Calculated properties

Compound; Space group; Method; Calculated lowest direct bandgap [eV]
Rb2AuLiSe2; C2/m; evGW0@r2SCAN; 3.783